Calculated properties

Formula	Space group	Case	Theory	Remark	Result
titanium carbosilicide (Ti3SiC2)	P63/mmc, hexagonal	iridium interstitial migration	r2SCAN meta-GGA	not checked against measurements	migration energy in the (001) plane 0.64 eV; E_m (3D), upper bound 9.76 eV; highest saddle-point energy along the Ir diffusion path relative to bulk Ir 0.59 eV
diffusion of the pair of substitutional Cl and a vacancy on Al sites in bulk θ-CuAl2	-	-	r2SCAN meta-GGA	this method missed its lab check	migration energy (E_m) 1.22 eV
Ti5Si3	P63/mcm	Mg migration by the interstitial mechanism	optB86b-vdW on r2SCAN geometries	not checked against measurements	activation energy for migration in the [001] direction 0.99 eV; E_m (3D), upper bound 3.55 eV; highest saddle-point energy along the Mg diffusion path relative to bulk Mg 3.57 eV
diffusion of the pair of substitutional Ag and a vacancy on Ru sites along the Σ5 (310)[001] symmetric tilt grain boundary in CsCl-type RuAl	-	-	RPBE	not checked against measurements	migration barrier E_m, [001] direction 2.58 eV
molybdenum mononitride (MoN)	Pnma, orthorhombic	rhenium interstitial migration, lattice constants b < c < a	optB86b-vdW on r2SCAN geometries	not checked against measurements; the perfect host can distort, which makes this less sure	activation energy for migration in the [010] direction 3.63 eV; E_m (3D), upper bound 3.63 eV; highest saddle-point energy along the Re diffusion path relative to bulk Re 11.59 eV
ScAl	Pm-3m	Ca migration by the vacancy mechanism, on Sc's site, paired with a vacancy of Sc	RPBE on r2SCAN geometries	not checked against measurements; the whole cell distorts, so it may depend on the cell's size; an upper bound; activation energies built on it missed their lab check	activation energy for migration in three dimensions 1.53 eV; highest transition-state energy among the impurity hops, referenced to the ground-state impurity–vacancy complex 1.10 eV
titanium monosilicide (TiSi)	Pnma, orthorhombic	vacancy-assisted iridium migration, Si-site substitution plus Si vacancy, b < c < a cell convention	r2SCAN meta-GGA	not checked against measurements; an upper bound; activation energies built on it missed their lab check	activation energy for migration in the [010] direction 3.02 eV; E_m (3D), upper bound 3.32 eV; highest transition-state energy among the impurity hops, referenced to the ground-state impurity–vacancy complex 3.02 eV
diffusion of the pair of substitutional Cu and a vacancy on Al sites along the Σ5 (210)[001] symmetric tilt grain boundary in L12 Al3Sc	-	-	r2SCAN meta-GGA	not checked against measurements	migration barrier E_m, [001] direction 0.91 eV; migration barrier E_m, [1-20] direction 1.58 eV; minimum migration barrier over directions, relative to the bulk value -0.24 eV; migration barrier in the easiest direction minus the bulk's, plus the segregation energy -1.75 eV
diffusion of the interstitial F along the coincidence interface of tetragonal WSi2(110) with Ti-terminated TiN(111)	-	commensurate 4:9 interface supercell, rotated 0.2°, TiN strained 1.2%/0.4%	RPBE	the same calculation in r2SCAN missed its lab check; an idealized interface	migration barrier E_m, [-111] direction 1.39 eV; migration barrier in the plane, perpendicular to [-111] 1.39 eV; minimum migration barrier over directions, relative to the bulk value 1.12 eV; migration barrier in the easiest direction minus the bulk's, plus the segregation energy -2.98 eV
diffusion of the interstitial B along the (101) twin boundary in MnP-type NiSi	-	-	r2SCAN meta-GGA	not checked against measurements; a path might leave an antisite behind	migration barrier E_m, [010] direction 1.51 eV; migration barrier E_m, [-101] direction 1.41 eV; minimum migration barrier over directions, relative to the bulk value 0.46 eV; migration barrier in the easiest direction minus the bulk's, plus the segregation energy -1.68 eV
diffusion of the pair of substitutional Ti and a vacancy on Al sites along the Σ5 (310)[001] symmetric tilt grain boundary in CsCl-type RhAl	-	-	r2SCAN meta-GGA	not checked against measurements	migration barrier E_m, [001] direction 1.88 eV; migration barrier E_m, [1-30] direction 3.85 eV; minimum migration barrier over directions, relative to the bulk value -1.02 eV; migration barrier in the easiest direction minus the bulk's, plus the segregation energy -1.84 eV
diffusion of the pair of substitutional Ge and a vacancy on Al sites along the Σ3 (111)[1-10] symmetric tilt grain boundary in CsCl-type IrAl	-	-	DFT (PBEsol)	not checked against measurements	migration barrier E_m, [1-10] direction 1.42 eV; migration barrier E_m, [11-2] direction 1.42 eV; minimum migration barrier over directions, relative to the bulk value -1.13 eV; migration barrier in the easiest direction minus the bulk's, plus the segregation energy -0.63 eV
Ta2N	P-31m	Y migration by the vacancy mechanism, on Ta's site, paired with a vacancy of Ta	RPBE on r2SCAN geometries	not checked against measurements; activation energies built on it missed their lab check	migration energy in the (001) plane 3.47 eV; E_m (3D), upper bound 4.06 eV; highest transition-state energy among the impurity hops, referenced to the ground-state impurity–vacancy complex 2.24 eV
zirconium(III) nitride (ZrN)	Fm-3m, cubic	vacancy-assisted rhodium migration, on the Zr sublattice, in a pair with one Zr vacancy	PBEsol on r2SCAN geometries	not checked against measurements; activation energies built on it missed their lab check	activation energy for migration in three dimensions 2.62 eV; highest transition-state energy among the impurity hops, referenced to the ground-state impurity–vacancy complex 2.62 eV
cobalt disilicide (CoSi2)	Fm-3m, cubic	iron interstitial migration	PBEsol on r2SCAN geometries	not checked against measurements	activation energy for migration in three dimensions 3.07 eV; highest saddle-point energy along the Fe diffusion path relative to bulk Fe 2.09 eV
cubic boron nitride	-	hafnium interstitial migration, path: the lowest for long-range travel, charge +4	HSE06 hybrid DFT	not checked against measurements	barrier height for migration 4.47 eV; ΔV_m (> 0 if the migration barrier rises under compression) 3.3 Å³; lowest slope of migration energy vs. tensile biaxial strain in the (001) plane among hop orientations -232 meV/%; strain derivative of the migration barrier for biaxial strain in the (001) plane (tensile positive), maximum over orientations -66 meV/%; lowest (signed) strain coefficient of the migration energy among orientations, under uniaxial tension along [110] -290 meV/%; (∂E_m/∂ε)_max over orientations, uniaxial stress along [110], tension positive 95 meV/%
Ta5N6	P63/mcm, hexagonal	indium interstitial migration	r2SCAN meta-GGA	not checked against measurements; the ideal crystal is unstable in this method; a lower path may be missing; may be a little too low, as the path may rely on the cell's periodic images	activation energy for migration in three dimensions 6.37 eV; highest saddle-point energy along the In diffusion path relative to bulk In 11.00 eV; migration barrier for purely interstitial diffusion, without occupying a host lattice site 14.39 eV
zirconium boride (ZrB2)	P6/mmm, hexagonal	vacancy-assisted calcium migration, on the Zr sublattice, in a pair with one Zr vacancy	optB86b-vdW on r2SCAN geometries	not checked against measurements; activation energies built on it missed their lab check	migration energy in the (001) plane 5.62 eV; E_m (3D), upper bound 8.24 eV; highest transition-state energy among the impurity hops, referenced to the ground-state impurity–vacancy complex 3.51 eV
columbium (Nb)	Im-3m, cubic	vacancy-assisted potassium migration, on the Nb sublattice, in a pair with one Nb vacancy	optB86b-vdW on r2SCAN geometries	not checked against measurements	activation energy for migration in three dimensions 1.38 eV; highest transition-state energy among the impurity hops, referenced to the ground-state impurity–vacancy complex 1.38 eV; solute–vacancy binding enthalpy at 0 K (positive when the pair is bound) 1.48 eV
diffusion of the pair of substitutional P and a vacancy on Si sites along the (211) twin boundary in C11b WSi2	-	-	r2SCAN meta-GGA	not checked against measurements	migration barrier E_m, [1-20] direction 1.36 eV; migration barrier E_m, [21-5] direction 1.43 eV; minimum migration barrier over directions, relative to the bulk value 0.39 eV
Ta2AlC	P63/mmc, hexagonal	vacancy-assisted lanthanum migration, on the Al sublattice, in a pair with one Al vacancy	optB86b-vdW on r2SCAN geometries	not checked against measurements; an upper bound; activation energies built on it missed their lab check	migration energy in the (001) plane 1.07 eV; highest transition-state energy among the impurity hops, referenced to the ground-state impurity–vacancy complex 0.25 eV
θ-TaN	P-6m2	C migration by the vacancy mechanism, path: the lowest for long-range travel within one plane, on N's site, paired with a vacancy of N	RPBE	a doubtful electronic state; not checked against measurements	barrier height for migration 4.07 eV
diffusion of the pair of substitutional Cl and a vacancy on Ru sites along the coincidence interface of RuAl(110) with Ti-terminated TiN(111)	-	matched at 13:21 surface cells, rotated by 11.3°, TiN strained by 1.7% and -1.2%	DFT (PBEsol)	the same calculation in r2SCAN missed its lab check; an idealized interface; a path might leave an antisite behind	migration barrier E_m, [001] direction 3.93 eV; migration barrier E_m, [1-10] direction 3.93 eV; minimum migration barrier over directions, relative to the bulk value 1.57 eV; migration barrier in the easiest direction minus the bulk's, plus the segregation energy -0.68 eV
tungsten monocarbide (WC)	P-6m2, hexagonal	vacancy-assisted beryllium migration, on the W sublattice, in a pair with one W vacancy	RPBE on r2SCAN geometries	not checked against measurements; activation energies built on it missed their lab check	migration energy in the (001) plane 3.33 eV; E_m (3D), upper bound 3.99 eV; highest transition-state energy among the impurity hops, referenced to the ground-state impurity–vacancy complex 0.73 eV
Nb4N3	I4/mmm, tetragonal	vacancy-assisted iron migration, on the Nb sublattice, in a pair with one Nb vacancy	r2SCAN meta-GGA	not checked against measurements; activation energies built on it missed their lab check	migration energy in the (001) plane 3.44 eV; E_m (3D), upper bound 3.73 eV; highest transition-state energy among the impurity hops, referenced to the ground-state impurity–vacancy complex 1.30 eV
diffusion of the interstitial C along the coincidence interface of Si-terminated CoSi2(111) with N-terminated WC-type TaN(0001)	-	commensurate 7:12 interface supercell, rotated 10.9°, TaN strained -2.2%/-2.2%	RPBE	the same calculation in r2SCAN missed its lab check; an idealized interface; a lower structure may exist; the clean interface may be only metastable	migration barrier E_m, [-101] direction 2.92 eV; migration barrier E_m, [1-21] direction 2.92 eV
zirconium(IV) carbide (ZrC)	Fm-3m, cubic	rhodium interstitial migration	PBEsol on r2SCAN geometries	not checked against measurements	activation energy for migration in three dimensions 1.60 eV; highest saddle-point energy along the Rh diffusion path relative to bulk Rh 7.85 eV; true interstitial energy above the ground-state configuration on a host lattice site 1.08 eV; migration barrier for purely interstitial diffusion, without occupying a host lattice site 0.53 eV
diffusion of the interstitial N along the coincidence interface of tetragonal MoSi2(110) with Ta-terminated WC-type TaN(0001)	-	commensurate 4:9 interface supercell, rotated 0.1°, TaN strained 2.8%/2.5%	r2SCAN meta-GGA	this method missed its lab check; an idealized interface	migration barrier E_m, [-111] direction 2.34 eV; migration barrier in the plane, perpendicular to [-111] 2.55 eV; minimum migration barrier over directions, relative to the bulk value 1.38 eV; migration barrier in the easiest direction minus the bulk's, plus the segregation energy -3.08 eV
W2C	P-31m	Fe migration by the interstitial mechanism	RPBE on r2SCAN geometries	not checked against measurements	migration energy in the (001) plane 1.63 eV; activation energy for migration in three dimensions 1.63 eV; highest saddle-point energy along the Fe diffusion path relative to bulk Fe 4.80 eV
diffusion of the pair of substitutional Sb and a vacancy on Si sites along the (011) twin boundary in C54 TiSi2	-	axes labelled shortest to longest as a, b, c	r2SCAN meta-GGA	not checked against measurements	migration barrier E_m, [100] direction 1.92 eV; migration barrier E_m, [01-1] direction 1.77 eV; minimum migration barrier over directions, relative to the bulk value 0.88 eV; migration barrier in the easiest direction minus the bulk's, plus the segregation energy -0.09 eV
diffusion of the Co vacancy along the coincidence interface of B20 CoSi(001) with two sheets of graphene	-	commensurate 4:15 surface cells, θ = 15°, ε(graphene) = 0.8%, -3%	r2SCAN+rVV10	the same calculation in r2SCAN missed its lab check; an idealized interface; the host has moments that may be an artifact; not relaxed in its magnetic state; r2SCAN probably overstates its magnetism; the interface was relaxed in a higher electronic state	migration barrier E_m, [100] direction 1.88 eV
argutite (germanium(IV) oxide)	-	potassium interstitial migration, path: the lowest for long-range travel along one line, charge +1	HSE06 hybrid DFT	not checked against measurements	barrier height for migration 0.22 eV; ΔV_m (> 0 if the migration barrier rises under compression) 1.1 Å³; ∂E_m/∂ε_biax in the (001) plane, tensile strain positive -22 meV/%; lowest (signed) strain coefficient of the migration energy among orientations, under uniaxial tension along [100] -34 meV/%; (∂E_m/∂ε)_max over orientations, uniaxial stress along [100], tension positive 21 meV/%